First-principles data

## monoclinic BaAg2TiF8 (P2/m), V_F^{×} (1-fold site), 36-atom cell
WC results
remark: doubtful: the moment doesn't fit the electron count, so bands are partly filled on this k-mesh
cell spin magnetic moment: 0.890 μB
largest single-site spin moment (m_max): 0.617 μB

## trigonal BaRuV2O8 (P-3m1)
vdW-DF-cx results
near-Fermi-level density of states (DOS, window half-width ≈ 0.4 eV): 0.320 states/eV per atom
spin polarisation in the vicinity of the Fermi level: -57.76 %
largest single-site spin moment (m_max): 1.195 μB

## rhombohedral ScZrPSe (R3m), V_Se^{×}, 52-atom cell, from the pure elements
PET-OMat-S (machine-learned potential) results
formation energy E_f: 3.71 eV

## tetragonal Ba2Au5Ge3 (P-4m2), V_Au^{×} (site 3 of 4), 30-atom cell
r2SCAN results
near-Fermi-level density of states (DOS, window half-width ≈ 0.4 eV): 0.358 states/eV per atom

## LaCu2Bi2S2O4 (I4/mmm)
r²SCAN+D3(BJ) results
near-Fermi-level density of states (DOS, window half-width ≈ 0.4 eV): 0.357 states/eV per atom

## orthorhombic Mn2Fe3Al3 (Immm), (010) facet, 3.9 Å film
MACE-MPA-0 (machine-learned potential) results
specific surface energy: 1.82 J/m2

## orthorhombic ordered In0.8Ga0.2Te (Immm), (010) facet, 12.3 Å film
HISS results
calculated band-gap energy: 0.00 eV

## rhombohedral Li2TaBiO6 (R3), W_Ta, 1 in 4
r2SCAN results
unit-cell parameter a: 5.223 Å
lattice parameter c: 14.05 Å
average bond length at the dopant site (6 nearest neighbors): 1.927 Å
volume change per atom: 0.730 %